DFT results

Calculations on Tl2AcPuS4 (P2/m) with r²SCAN+rVV10 yield a site moments (Pu) of 4.75 μB.